Simulation summary

Crystal	System	Method	Remark	Result
bare, unpassivated (110) InP	surface In atom (bonded to 3 P, and to N of the adsorbate; 0.1 Å below the adsorbate-free surface's top heavy atom) beside the adsorbed product of the step SiMe3(NMe2) → SiMe3* + NMe2*, areal coverage of 0.68 per square nanometer	HSE06 ΔSCF on r²SCAN+rVV10 geometries	its lab check passed, but had no case like this; its calibration, in a metal, may not carry over; the product may have lower forms	In 3d5/2 XPS peak position on a binding-energy scale zeroed at the adsorbate-free surface's vacuum level and calibrated with one measured line 448.77 eV
a-InGaZnO₄ (6.9 OH/nm²)	surface In atom (bonded to 4 O, and to Cl of the adsorbate; 1.4 Å below the adsorbate-free surface's top heavy atom) beside intact adsorbed Si2Cl6, areal coverage of 0.86 per square nanometer	PBEsol ΔSCF on r²SCAN+rVV10 geometries	its lab check passed, but had no case like this; one small patch, and a learned potential made the glass; the surface is metastable, as it has a lower form; its calibration, in a metal, may not carry over; at best metastable, as a reacted form is lower; a bond of the surface opens	In 3d5/2 XPS peak position on a binding-energy scale zeroed at the adsorbate-free surface's vacuum level and calibrated with one measured line 449.86 eV
α-cristobalite SiO₂(101) surface with 4.9 single silanol groups per nm²	In atom (in Cl3HHfInO2; bonded to 2 O, and to 2 O of the surface) of the adsorbed product of the step In-O-H* + HfCl4 → In-O-HfCl3* + HCl (earlier: InMe3 binds at O-H and loses Me as CH4, then H2O replaces the grafted group's Me with OH, releasing CH4 (twice)), areal coverage of 0.61 per square nanometer	HSE06 ΔSCF on r²SCAN+rVV10 geometries	its lab check passed, but had no case like this; its calibration, in a metal, may not carry over; the product may have lower forms	In 3d5/2 XPS peak position on a binding-energy scale zeroed at the adsorbate-free surface's vacuum level and calibrated with one measured line 451.54 eV
bare (111) surface of cubic bixbyite In₂O₃	surface In atom (bonded to 6 O; 1.1 Å below the surface's top heavy atom; one of 3 alike)	HSE06 ΔSCF on r²SCAN+rVV10 geometries	its calibration, in a metal, may not carry over	In 3d5/2 core-electron binding energy (CEBE) relative to vacuum after calibration to a single measured line 449.18 eV